DFT results

compound  case  theory  remark  Cu–H bond length [Å]  shortest Cu–Cu bond [Å]  longest Cu-Cu bond distance [Å]  d(Cu–Si_ads) [Å]
clean Cu(110)  surface Cu atom (bonded to H and 7 Cu, and to Si of the adsorbate; 0.1 Å above the adsorbate-free surface's top heavy atom; one of 3 alike) beside the adsorbed product of the step SiH4 → SiH3* + H*, adsorption density 0.93 nm⁻²  r2SCAN+rVV10  the product may have lower forms  1.67  2.46  2.56  2.36